crystal  space group  functional  V/N [Å³/atom]
LaNiIn₃  I-4m2, #119  DFT (PBEsol)  23.0